First-principles data

the Bethe-Salpeter equation (on r2SCAN's bands) run on orthorhombic Pr₄O₄(PO₄)Cl in #31 finished: binding energy of the lowest singlet exciton by the Bethe-Salpeter equation = 0.823 eV, height of the lowest singlet exciton above the lowest triplet = 93.3 meV, best-polarised oscillator strength of the first bright exciton = 0.6 per nm³, total oscillator strength of the first bright exciton = 0.19 per nm³, separation of the lowest singlet from the first that isn't dark = 0.000 meV, height of the first bright exciton above the lowest singlet = 102 meV
the Bethe-Salpeter equation (on r2SCAN's bands) run on MgZnSnO4 in P4122, gap: G0W0 finished: binding energy of the lowest singlet exciton by the Bethe-Salpeter equation = 0.284 eV, height of the first bright exciton above the lowest singlet = 0.000 meV, separation of the lowest singlet from the first that isn't dark = 0.000 meV, total oscillator strength of the first bright exciton = 0.51 per nm³, best-polarised oscillator strength of the first bright exciton = 1.5 per nm³, height of the lowest singlet exciton above the lowest triplet = 34.8 meV
the Bethe-Salpeter equation (on r2SCAN's bands) run on trigonal Al₄C₂SeS in #156, gap: HSE06 finished: binding energy of the lowest singlet exciton by the Bethe-Salpeter equation = 0.250 eV, height of the first bright exciton above the lowest singlet = 6 meV, separation of the lowest singlet from the first that isn't dark = 6 meV, total oscillator strength of the first bright exciton = 0.29 per nm³, best-polarised oscillator strength of the first bright exciton = 0.4 per nm³
the Bethe-Salpeter equation (on r2SCAN's bands) run on Ruddlesden–Popper Ba₃Sn₂O₇ finished: binding energy of the lowest singlet exciton by the Bethe-Salpeter equation = 0.294 eV, height of the lowest singlet exciton above the lowest triplet = 25.3 meV, best-polarised oscillator strength of the first bright exciton = 1.17 per nm³, total oscillator strength of the first bright exciton = 0.78 per nm³, separation of the lowest singlet from the first that isn't dark = 28 meV, height of the first bright exciton above the lowest singlet = 28 meV